1. delta-Pd₂Al₃ (space group P-3m1, #164): WC density of states within about 0.2 eV of the Fermi level 0.233 states/eV per atom
2. CdZn₂S₃ (space group Cc, #9): PET-OMat-S (machine-learned potential) volume 22.0 Å³ per atom